AgGaSeTe (I2_12_12_1, #24) / PBEsol / Debye temperature from elastic constants 193.5 K
CaGeHIn (P3m1, #156) / HISS / Debye temperature from elastic constants 319.7 K
CaCu2O3 (Cmmm, #65) / PBEsol / Debye temperature from elastic constants 454.7 K
CsRbS4Sc2 (P-6m2, #187) / PBEsol / Debye temperature from elastic constants 330.2 K
CGaMo2 (P-6m2, #187) / PBEsol / Debye temperature from elastic constants 539.2 K
CaAuO2 (C2/m) / r2SCAN / Debye temperature from elastic constants 312.1 K
Li2SbSc (P4/mmm, #123) / PBEsol / Debye temperature from elastic constants 384.9 K
PdV (P4/mmm, #123) / PBEsol / Debye temperature from elastic constants 460.8 K
AuBa2Cu (R3m, #160) / PBEsol / Debye temperature from elastic constants 116.8 K
Ca2O5W (C2/c, #15) / MACE-MPA-0 (machine-learned potential) / Debye temperature from elastic constants 442.7 K
GaKSe2 (I4/mcm, #140) / PBEsol / Debye temperature from elastic constants 215.7 K
BiO6SbZn2 (R-3, #148) / HISS / Debye temperature from elastic constants 411.6 K
SiWCN (P3m1) / PBEsol / Debye temperature from elastic constants 557.6 K
BaLu3 (P4/mmm, #123) / BEEF-vdW / Debye temperature from elastic constants 135.3 K
La2GaAl (R3m) / r²SCAN+D3(BJ) / Debye temperature from elastic constants 185.8 K
Mo3Nb4Ru (Pmmm, #47) / HSE06 / Debye temperature from elastic constants 411.9 K
CdNbIr2 (P4/mmm) / HSE06 / Debye temperature from elastic constants 287.6 K
CdCl2F2Rb2 (I4/mmm, #139) / PBEsol / Debye temperature from elastic constants 205.2 K
HfP2Sc (P4/mmm, #123) / HSE06 / Debye temperature from elastic constants 459.4 K
Ge2PbPt3Ti3 (I-4m2, #119) / PBEsol / Debye temperature from elastic constants 291.3 K
ordered Si2.5Ge0.5C2 (Cm, #8) / PET-OMAD-S (machine-learned potential) / Debye temperature from elastic constants 860.2 K
GaRh2Zn (P4/mmm, #123) / HSE06 / Debye temperature from elastic constants 421.2 K
MgAgSn (F-43m) / PBEsol / Debye temperature from elastic constants 234.9 K
Ca2Cd3Se4Te (Cm, #8) / SevenNet-l3i5 (machine-learned potential) / Debye temperature from elastic constants 223.7 K
YInSSe (R3m) / PBEsol / Debye temperature from elastic constants 219.9 K
LaNiZnGe (R3m) / PBEsol / Debye temperature from elastic constants 268.8 K
As3Ba2Fe2PRh2 (C2, #5) / PBEsol / Debye temperature from elastic constants 320.4 K
PdSrTe (P-6m2, #187) / rev-vdW-DF2 / Debye temperature from elastic constants 203.3 K
NaLuTe2 (P-3m1) / BEEF-vdW / Debye temperature from elastic constants 188.0 K
AuLaOS2 (P2_1, #4) / PBEsol / Debye temperature from elastic constants 178.0 K
N2OTi2 (Cmc2_1, #36) / PBEsol / Debye temperature from elastic constants 415.2 K
BeCuInSe3 (Cm, #8) / r2SCAN / Debye temperature from elastic constants 282.3 K